{"formula": "Ta2Ru3IrAl2", "sg": "No. 99", "xc": "DFT-PBEsol", "DOS near EF (about ±0.2 eV) [states/eV per atom]": 0.501, "VRH shear modulus G [GPa]": 85.64, "E_VRH [GPa]": 230.5, "second-order elastic constant C11 [GPa]": 317.3, "second-order elastic constant C12 [GPa]": 187.4, "second-order elastic constant C13 [GPa]": 230.9}